DFT results

crystal  space group  case  method  remark  defect formation enthalpy ΔH$_f$ [eV]
RhCoAl$_2$  P4/mmm  V$_{Rh}^{×}$, relative to the pure elements, supercell of 32 atoms  PET-OMat-S (machine-learned potential)  -  2.5
Ga7Te10  R32  neutral Te vacancy (site 2 of 5), 34-atom cell, Te-rich  MS2  doubtful: it includes the strain energy of another functional's geometry  1.0